Simulation summary

We ran rVV10 on InSb3SSe5 (space group Cm) (remark: doubtful: the gap is so narrow that the bands may be inverted) and found that its harmonic average of the effective mass of holes over crystal directions is 0.217 m_e.
When Ag2ZnO4 (space group I4_1/a) is calculated with HISS, the theoretical band gap is 2.70 eV.